- KAg₂MnCl₆ [P1, triclinic]: r2SCAN+U+rVV10 EFG Vzz (K) 1.08 ×10²¹ V/m², asymmetry parameter of the electric field gradient at K 0.09, modulus of the potassium nuclear quadrupole coupling e²Qq/h 1.57 MHz, maximum potassium nuclear quadrupole resonance (NQR) frequency 0.787 MHz, EFG Vzz (Mn) 0.48 ×10²¹ V/m², asymmetry parameter of the electric field gradient at Mn 0.46
- Ca₂Bi₁₀O₁₇ [Cm, monoclinic]: r2SCAN+rVV10 shifted to the HSE06 gap n (E ∥ c, λ = 589 nm) 2.44, refractive index at 589 nm normal to the bc plane 2.48, refractive index at 589 nm for light polarized along b 2.55
- Th₂BeC₂ [I4/mmm, tetragonal]: r²SCAN E_f -0.4 eV per atom
- SrCaSi [P4/nmm, tetragonal]: r²SCAN m* of holes parallel to the (001) plane 0.71 mₑ, hole effective mass along the c axis 3.4 mₑ